First-principles data

We ran PBEsol on a neutral O vacancy (site 3 of 3) in BaCrSeO6 [C2] (27-atom cell, from the pure elements) and found that its formation energy is 0.87 eV.
We ran rMS-RPBEl on a (100) thin film of Ta2NbAl2 (about 14 Å thick, orientation given in the ordered crystal's axes, with indium in place of the outermost aluminum) and found that its density of states within about 0.2 eV of the Fermi level is 0.551 states/eV per atom.
We ran PET-OMat-S (machine-learned potential) on a neutral Sn-on-Pb antisite (site 2 of 2) in Pb2CdSnTe4 [P4mm] (32-atom cell, from the pure elements) and found that its formation energy is 0.19 eV.
We ran MS-B86bl on a neutral vacancy on the strontium sublattice in tetragonal SrFeRhAs2 [I-4m2] (supercell size: 25 atoms, reference: pure elements) (remark: doubtful: it includes the strain energy of another functional's geometry) and found that its formation energy is 2.44 eV.
We ran HISS on the (100) surface of tetragonal BaSr3Sb2O [I4mm] (5.0 Å thin film) and found that its ionization energy is 2.68 eV.
When a neutral antimony antisite on the silver site (site 5 of 6) in orthorhombic Ag11CuSn3Sb [Pmm2] (supercell size: 32 atoms) is calculated with LDA, the density of states within about 0.4 eV of the Fermi level is 0.280 states/eV per atom.
When monoclinic Sn2TeSeO10 [C2] is calculated with B3PW91, the calculated band gap is 3.42 eV.
When the (11-20) surface of rhombohedral BaPdAgZn [R3m] (4.5 Å thin film) is calculated with r²SCAN, the density of states within about 0.2 eV of the Fermi level is 0.451 states/eV per atom.
We ran HSE06+D3 on a 2D sheet of rhombohedral HfSeH2 [R-3m] (layer count 2) and found that its ionization energy is 5.94 eV.
We ran r²SCAN on orthorhombic FeMn3Co2Pt4 [Amm2] (remark: not the ground state) and found that its formation energy is -0.27 eV per atom.
We ran TASK on cubic MgMnRhPt [F-43m] and found that its magnetic moment is 1.19 μB per atom.
We ran PBEsol on the (11-20) surface of trigonal In2Al2NP3 [P3m1] (9.6 Å thin film) and found that its surface energy is 0.68 J/m².
When a tantalum dopant on a hafnium site in a sheet of HfSn2Se6 (1-in-4 replacement) is calculated with PBEsol (remark: doubtful), the work function is 5.58 eV.
We ran r²SCAN on the (001) surface of AuBiTe [P213] (6.9 Å film) and found that its calculated smallest direct gap is 0.735 eV.
We ran RS-DDH on scheelite-type barium tungstate and found that its calculated widest gap near the Fermi level is 7.347 eV and its calculated gap between filled and empty levels is 7.347 eV.
We ran r²SCAN on the (11-20) surface of hexagonal Co3NiCu2 [P-6m2] (3.7 Å thin film) and found that its surface energy is 2.27 J/m².
When a neutral vacancy on the lanthanum sublattice (site 2 of 3) in trigonal La3Y2LuO9 [P3m1] (supercell size: 30 atoms) is calculated with r²SCAN, the net spin moment of the cell is 3 μB and the largest spin moment on one atom is 0.336 μB.
When the (100) surface of CoPd2 [C2/m] (14.5 Å film) is calculated with HSE06 (remark: doubtful: it includes the strain energy of another functional's geometry), the surface energy is 1.47 J/m².
When In4GaAlSb6 [C2] is calculated with MACE-MPA-0 (machine-learned potential), the formation energy is 0.03 eV per atom.
When the (010) surface of monoclinic InAlSe2 [Cc] (4.3 Å thin film) is calculated with r²SCAN, the ionization energy is 5.26 eV.
We ran WC on the (010) surface of Cu2SiSeTe2 [Cmc21] (3.5 Å film) and found that its ionization energy is 4.81 eV.
We ran HSE12 on trigonal SnPt3Se8 [P-3m1] and found that its density of states within about 0.4 eV of the Fermi level is 0.054 states/eV per atom.
When orthorhombic Co3Ru3Ni2Cu6 [Amm2] is calculated with SevenNet-0 (machine-learned potential) (remark: doubtful: it relaxed to a cell whose proportions differ from the given one's by over 8%), the transverse speed of sound in a polycrystal is 1.765 km/s and the elastic Debye temperature is 259.3 K.
We ran HSE06 on hexagonal Ca3AuSn3Ge2 [P-62m] and found that its density of states within about 0.2 eV of the Fermi level is 0.331 states/eV per atom.